formula & case & functional & remark & result \\
\hline
clean C54 TiSi₂(001) surface & C atom (bonded to H and 2 C; one of 2 alike) of intact adsorbed MgCp2, adsorbed at an areal density of 0.64/nm² & PBEsol ΔSCF on r2SCAN+rVV10 geometries & its lab check passed, but had no case like this; the thin slab distorts; the surface is metastable, as it has a lower form; partly dissociated, with a bond stretched by over 18% & core-level C 1s binding energy (from the Fermi level, calibrated to one measured line) 284.31 eV \\
pristine Cu(111) & full inhibitor layer of benzoic acid (bound by PhCOOH → C7H5O2* + ½ H2), supercell area 1.48 nm², surface density 5.4 molecules per nm² & r2SCAN+rVV10 & - & work function 3.13 eV \\